Computed values

| Formula | Symmetry | Case | Method | Result |
|---|---|---|---|---|
| In5Sb | P-62m | 121Sb Mössbauer spectrum | r²SCAN | Sb Mössbauer isomer shift with respect to InSb -3.38 mm/s |
| ScIrPtGa | Pmmm | - | r²SCAN | reflectance at 450 nm 51 %; reflectance at 550 nm 47 %; reflectance at 633 nm 50 %; reflectance at 650 nm 51 % |